With r2SCAN+rVV10, we obtain for Ba6P2N (P21/c) a spin splitting between the valence band edges of 0.24 eV and an onset of opposite-spin states above the bottom of the conduction band of 0.03 eV.